The (Sc_{Mg} + N_{O}) complex in magnesium monoxide (MgO) (global-minimum configuration found for each charge state) was studied in r2SCAN (remark: the supercell may bias an open shell's anisotropy; not checked against measurements), where its slope of the formation energy with tensile biaxial strain in the (001) plane (charge +1, Fermi level at the valence band top, minimum over orientations) equals -114 meV/%, its slope of the formation energy with tensile biaxial strain in the (001) plane (charge +1, Fermi level at the valence band top, maximum over orientations) equals -100 meV/%, its slope of the formation energy with tensile strain under uniaxial stress along [110] (charge +1, Fermi level at the valence band top, minimum over orientations) equals -82 meV/% and its slope of the formation energy with tensile strain under uniaxial stress along [110] (charge +1, Fermi level at the valence band top, maximum over orientations) equals -13 meV/%. Within r2SCAN, the (H_{i} + Ta_{Hf}) complex in monoclinic hafnium(IV) oxide (global-minimum configuration found for each charge state) (remark: the supercell may bias an open shell's anisotropy; not checked against measurements) is found to have a slope of the formation energy with tensile biaxial strain in the (001) plane (charge -1, Fermi level at the valence band top) of -80 meV/% and a slope of the formation energy with tensile strain under uniaxial stress along [100] (charge -1, Fermi level at the valence band top) of -66 meV/%. N on O's site next to interstitial Na in α-quartz SiO2 (P3221) (in its lowest form at each charge) was studied in r2SCAN (remark: the supercell may bias an open shell's anisotropy; not checked against measurements), where its slope of the formation energy with tensile biaxial strain in the (001) plane (charge +1, Fermi level at the valence band top) equals -96 meV/%, its slope of the formation energy with tensile strain under uniaxial stress along [100] (charge +1, Fermi level at the valence band top, minimum over orientations) equals -76 meV/% and its slope of the formation energy with tensile strain under uniaxial stress along [100] (charge +1, Fermi level at the valence band top, maximum over orientations) equals 2 meV/%. The (Fe_{Ga} + C_{O}) complex in beta-gallium sesquioxide (C2/m, #12) (global-minimum configuration found for each charge state) was studied in r2SCAN (remark: the supercell may bias an open shell's anisotropy; not checked against measurements), where its slope of the formation energy with tensile biaxial strain in the (001) plane (charge -1, Fermi level at the valence band top) equals -167 meV/% and its slope of the formation energy with tensile strain under uniaxial stress along [100] (charge -1, Fermi level at the valence band top) equals -43 meV/%. Within HSEsol, F on O's site next to Ga on Sn's site in rutile SnO2 (P42/mnm) (in its lowest form at each charge) (remark: the supercell may bias an open shell's anisotropy; not checked against measurements) is found to have a slope of the formation energy with tensile biaxial strain in the (001) plane (charge +1, Fermi level at the valence band top) of 44 meV/% and a slope of the formation energy with tensile strain under uniaxial stress along [100] (charge +1, Fermi level at the valence band top) of 9 meV/%. The (La_{Zr} + Cl_{O}) complex in baddeleyite (zirconium(IV) oxide) (global-minimum configuration found for each charge state) was studied in HSE06 (remark: the supercell may bias an open shell's anisotropy; unreliable, as a carrier is only weakly bound; not checked against measurements), where its slope of the formation energy with tensile biaxial strain in the (001) plane (charge -1, Fermi level at the valence band top) equals -500 meV/% and its slope of the formation energy with tensile strain under uniaxial stress along [100] (charge -1, Fermi level at the valence band top) equals -116 meV/%. Within r2SCAN, the (Ti_{Hf} + F_{O}) complex in hafnium zirconate (HfZrO4) (Pc, #7) (ordered alloy, lowest-energy configuration for each charge state) (remark: the supercell may bias an open shell's anisotropy; not checked against measurements) is found to have a slope of the formation energy with tensile biaxial strain in the (001) plane (charge 0) of 36 meV/% and a slope of the formation energy with tensile strain under uniaxial stress along [100] (charge 0) of 14 meV/%.